Calculated properties

Calculations on a surface Ru atom (bonded to 9 Ru, and to C of the adsorbate; level with the adsorbate-free surface's top heavy atom; one of 2 alike) beside intact adsorbed Mo(C6H6)2 on clean (0001) surface of ruthenium (coverage 0.99 per nm²) with r2SCAN on r2SCAN+rVV10 geometries (remark: partly dissociated, with a bond stretched by over 18%; at best metastable, as a reacted form is lower) yield a net Bader charge of the ruthenium atom in the ground state of 0.00 e and a Ru Bader charge (core-hole state, incl. hole charge) of -0.27 e.